DFT results

When interstitial H in amorphous In2O3 (in cells of 150 atoms) is calculated with HISS (remark: a learned potential made the glass; not checked against measurements), the standard deviation of ε(+1/-1) across sites (hydride only for q = -1) is 0.22 eV.